Compound; Space group; Case; Functional; E_vac (most electronegative element) [eV]; Change in net magnetic moment per vacancy [μB]
PbCu2SiS4; P3121; neutral S vacancy; HSE06; 2.48; 0.00